Computed values

Calculations on the niobium cobalt boride NbCo2B2 in Fmmm, #69 with PBEsol+DMFT yield a largest paramagnetic-state d-shell local moment at long times of 0.123 Bohr magnetons, a maximum equal-time d-shell moment of 1.681 Bohr magnetons and a quasiparticle mass enhancement of 1.246.

With PBEsol+DMFT, we obtain for the hafnium zirconium titanium nitride HfZr2TiN4 in Pmmm, #47 a largest paramagnetic-state d-shell local moment at long times of 0.153 Bohr magnetons, a maximum equal-time d-shell moment of 1.452 Bohr magnetons and a quasiparticle mass enhancement of 1.108.

With PBEsol+DMFT, we obtain for Ti2S in P63/mmc (on the lattice of Zr2S) a largest paramagnetic-state d-shell local moment at long times of 0.240 Bohr magnetons, a maximum equal-time d-shell moment of 1.672 Bohr magnetons and a quasiparticle mass enhancement of 1.344.

Calculations on the hafnium palladium silicide HfPd2Si in P6_3/mmc, #194 with PBEsol+DMFT yield a largest paramagnetic-state d-shell local moment at long times of 0.020 Bohr magnetons, a maximum equal-time d-shell moment of 0.804 Bohr magnetons and a quasiparticle mass enhancement of 1.016.

With PBEsol+DMFT, we obtain for Ta2FeCoPt4 intermetallic in Cmmm, #65 (lattice fixed to that of Ta2FeCoNi4) a largest paramagnetic-state d-shell local moment at long times of 1.293 Bohr magnetons, a maximum equal-time d-shell moment of 2.019 Bohr magnetons and a quasiparticle mass enhancement of 2.437.

With PBEsol+DMFT, we obtain for Cs2NaRhF6 in Fm-3m a largest paramagnetic-state d-shell local moment at long times of 0.020 Bohr magnetons and a maximum equal-time d-shell moment of 0.790 Bohr magnetons.

With PBEsol+DMFT, we obtain for O3-CoO2 a largest paramagnetic-state d-shell local moment at long times of 0.629 Bohr magnetons, a maximum equal-time d-shell moment of 1.551 Bohr magnetons and a quasiparticle mass enhancement of 1.842.

With PBEsol+DMFT, we obtain for NbNS in Immm, #71 a largest paramagnetic-state d-shell local moment at long times of 0.075 Bohr magnetons, a maximum equal-time d-shell moment of 1.578 Bohr magnetons and a quasiparticle mass enhancement of 1.085.

With PBEsol+DMFT, we obtain for InAuNiSn in P3m1 (+0.75% biaxial strain in the (11-20) plane) a largest paramagnetic-state d-shell local moment at long times of 0.065 Bohr magnetons, a maximum equal-time d-shell moment of 0.959 Bohr magnetons and a quasiparticle mass enhancement of 1.138.

With PBEsol+DMFT, we obtain for Mn2FeAl intermetallic in F-43m, #216 a largest paramagnetic-state d-shell local moment at long times of 3.170 Bohr magnetons and a maximum equal-time d-shell moment of 3.429 Bohr magnetons.

Calculations on Nb6CN2 in P-31m, #162 with PBEsol+DMFT yield a largest paramagnetic-state d-shell local moment at long times of 0.034 Bohr magnetons, a maximum equal-time d-shell moment of 1.681 Bohr magnetons and a quasiparticle mass enhancement of 1.096.

With PBEsol+DMFT, we obtain for MnSn2 in I4/mcm a largest paramagnetic-state d-shell local moment at long times of 2.873 Bohr magnetons and a maximum equal-time d-shell moment of 3.200 Bohr magnetons.

Calculations on MnNi intermetallic in P4/mmm, #123 (lattice fixed to that of MnCu) with PBEsol+DMFT yield a largest paramagnetic-state d-shell local moment at long times of 3.561 Bohr magnetons and a maximum equal-time d-shell moment of 3.713 Bohr magnetons.

Calculations on NbVMo4 in Cmmm with PBEsol+DMFT yield a largest paramagnetic-state d-shell local moment at long times of 0.123 Bohr magnetons, a maximum equal-time d-shell moment of 1.847 Bohr magnetons and a quasiparticle mass enhancement of 1.134.

With PBEsol+DMFT, we obtain for RuAl2 in Fddd (-0.75% uniaxial strain along [010]) a largest paramagnetic-state d-shell local moment at long times of 0.050 Bohr magnetons and a maximum equal-time d-shell moment of 1.397 Bohr magnetons.

Calculations on TiAl2Si in I-4m2 (on the lattice of ZrAl2Si) with PBEsol+DMFT yield a largest paramagnetic-state d-shell local moment at long times of 0.102 Bohr magnetons, a maximum equal-time d-shell moment of 1.654 Bohr magnetons and a quasiparticle mass enhancement of 1.125.

Calculations on FeCoNi intermetallic in I4mm, #107 with PBEsol+DMFT yield a largest paramagnetic-state d-shell local moment at long times of 1.898 Bohr magnetons and a maximum equal-time d-shell moment of 2.433 Bohr magnetons.

Calculations on the cobalt palladium copper nitride CoPdCu2N in P4/mmm, #123 (biaxially strained by -3% in the (001) plane) with PBEsol+DMFT (remark: doubtful: differences from other cells or methods may come from unequal k-meshes, smearings or other settings) yield a largest paramagnetic-state d-shell local moment at long times of 1.425 Bohr magnetons and a maximum equal-time d-shell moment of 1.735 Bohr magnetons.

With PBEsol+DMFT, we obtain for HfTiSi in P-62m a largest paramagnetic-state d-shell local moment at long times of 0.083 Bohr magnetons, a maximum equal-time d-shell moment of 1.627 Bohr magnetons and a quasiparticle mass enhancement of 1.102.

With PBEsol+DMFT, we obtain for Z-phase TaCrN in P4/nmm (+1.5% biaxial strain in the (001) plane) a largest paramagnetic-state d-shell local moment at long times of 0.152 Bohr magnetons, a maximum equal-time d-shell moment of 1.892 Bohr magnetons and a quasiparticle mass enhancement of 1.204.

With PBEsol+DMFT, we obtain for the iron zinc silicide Fe6ZnSi in P4/mmm, #123 a largest paramagnetic-state d-shell local moment at long times of 2.252 Bohr magnetons and a maximum equal-time d-shell moment of 2.554 Bohr magnetons.

With PBEsol+DMFT, we obtain for Heusler TiCo2Al (uniaxial strain ∥ [110]: +2%, transverse dimensions constant) a largest paramagnetic-state d-shell local moment at long times of 0.369 Bohr magnetons, a maximum equal-time d-shell moment of 1.583 Bohr magnetons and a quasiparticle mass enhancement of 1.707.

Calculations on Y2Ru2Zn intermetallic in Immm, #71 ([010]–[100] shear strain: +3.6%) with PBEsol+DMFT yield a largest paramagnetic-state d-shell local moment at long times of 0.189 Bohr magnetons, a maximum equal-time d-shell moment of 1.481 Bohr magnetons and a quasiparticle mass enhancement of 1.192.

With PBEsol+DMFT, we obtain for the scandium nickel silicide Sc2Ni2Si in Immm, #71 (biaxially strained by -2.25% in the (001) plane) a largest paramagnetic-state d-shell local moment at long times of 0.038 Bohr magnetons, a maximum equal-time d-shell moment of 0.990 Bohr magnetons and a quasiparticle mass enhancement of 1.056.

With PBEsol+DMFT, we obtain for Y2LuFeO in P4/mmm (at 15 GPa) a largest paramagnetic-state d-shell local moment at long times of 1.890 Bohr magnetons, a maximum equal-time d-shell moment of 2.431 Bohr magnetons and a quasiparticle mass enhancement of 3.271.

With PBEsol+DMFT, we obtain for the rhodium bromide RhBr3 in C2/m, #12 (at 4 GPa) a largest paramagnetic-state d-shell local moment at long times of 0.000 Bohr magnetons and a maximum equal-time d-shell moment of 1.130 Bohr magnetons.

With PBEsol+DMFT, we obtain for Ti3CuRh2 intermetallic in P4/mmm, #123 a largest paramagnetic-state d-shell local moment at long times of 0.219 Bohr magnetons, a maximum equal-time d-shell moment of 1.643 Bohr magnetons and a quasiparticle mass enhancement of 1.209.

Calculations on RuPdZnGa intermetallic in F-43m, #216 with PBEsol+DMFT yield a largest paramagnetic-state d-shell local moment at long times of 0.111 Bohr magnetons, a maximum equal-time d-shell moment of 1.408 Bohr magnetons and a quasiparticle mass enhancement of 1.185.

Calculations on TiPtSi in F-43m (+1% biaxial strain in the (001) plane) with PBEsol+DMFT yield a largest paramagnetic-state d-shell local moment at long times of 0.019 Bohr magnetons and a maximum equal-time d-shell moment of 1.574 Bohr magnetons.

With PBEsol+DMFT, we obtain for the magnesium rhodium platinum boride MgRh2PtB in P4/mmm, #123 a largest paramagnetic-state d-shell local moment at long times of 0.133 Bohr magnetons, a maximum equal-time d-shell moment of 1.170 Bohr magnetons and a quasiparticle mass enhancement of 1.185.

Calculations on HfVN2 in Pmmn with PBEsol+DMFT (remark: not the ground state) yield a largest paramagnetic-state d-shell local moment at long times of 1.496 Bohr magnetons, a maximum equal-time d-shell moment of 2.188 Bohr magnetons and a quasiparticle mass enhancement of 3.466.

Calculations on LaRuNAs in P4/nmm, #129 with PBEsol+DMFT yield a largest paramagnetic-state d-shell local moment at long times of 0.066 Bohr magnetons, a maximum equal-time d-shell moment of 1.437 Bohr magnetons and a quasiparticle mass enhancement of 1.078.